DFT results

According to r²SCAN, B on N's site in wurtzite GaN [P63mc] (charge +4, B relaxed off the site, like an interstitial beside a vacancy) has a B off-site displacement Δr of 3.05 angstrom.
At the transition-state theory on rev-vdW-DF2//r²SCAN+rVV10 level, the reaction Si3H8(g) → Si2H5* + SiH3* (dissociative adsorption) at the two atoms of one dimer (bare Si and bare Si) on otherwise H-covered Si(001)-2×1 (2.36 nm² cell) (remark: r2SCAN+rVV10 missed its lab check on barriers; a lower path may exist) shows a common logarithm of the rate constant in s⁻¹ for the adsorbed reactant to cross the barrier at 800 °C of 10.4 and a common logarithm of the rate constant in s⁻¹ for the adsorbed reactant to cross the barrier at 1000 °C of 10.8.
According to r²SCAN+rVV10, the reaction Si2H6(g) → SiH3* + SiH3* (dissociative adsorption) at the two atoms of one dimer (bare Ge and bare Ge) on H-terminated Si$_{0.75}$Ge$_{0.25}$(001)-(2×1) apart from the reaction site, pseudomorphically strained to Si (−1.0%) (in-plane supercell area 2.36 nm²) (remark: one random arrangement of the alloy) has a TS bond distance Si-Ge, shorter of the two bonds formed in the reaction of 2.79 angstrom, a TS bond distance Si-Ge, longer of the two bonds formed in the reaction of 3.41 angstrom, a d(Si–Si) at the TS (bond cleaved) of 2.49 angstrom and a lower bound on ν‡ (imaginary mode, absolute value) of 111 cm-1.
According to r²SCAN+rVV10//rev-vdW-DF2, MoNF$_{2}$(ads) on β-Mo$_{2}$N(001) (Mo/N-term.) (remark: the same calculation in rev-vdW-DF2 missed its lab check) has an E$_{form}$ using solid Mo and HF, NH$_{3}$ and H$_{2}$ gases as references of -2.50 eV.